First-principles data

hybrid DFT (HSE06) gives the (100) surface plane of Ag2SiS3 (Cmc21) (5.7 Å film) a calculated lowest direct bandgap of 3.306 eV.